First-principles data

intermetallic Cr₂Fe₂PtNi₃ (space group I4mm, No. 107)
functional: PET-OMat-S (machine-learned potential)
formation energy from the elements: 0.0 eV atom⁻¹

rock-salt indium arsenide, at the lattice parameters of InP
functional: r2SCAN
compression modulus: 115 GPa
measured: InAs (rock-salt, Fm-3m): bulk modulus = 40.6 GPa (high-pressure phase, extrapolated to zero pressure, EDXD)